Simulation summary

compound  space group  method  result
Fr4TcO5  I4  r²SCAN  sizes of spin moments (with spin-orbit coupling, Tc) 0.44 μB; net spin moment (with spin-orbit coupling) 1.00 μB per formula unit
Mg2Au3Ga  P-3m1  r²SCAN  electrons per atom (filled shells, Au 5d) 9.8; band centre from the Fermi level (filled shells, Au 5d) -5.20 eV; electrons per atom (filled shells, Ga 4s) 1.5; band centre from the Fermi level (filled shells, Ga 4s) -6.58 eV; electrons per atom (filled shells, Ga 4p) 2.8; band centre from the Fermi level (filled shells, Ga 4p) -3.95 eV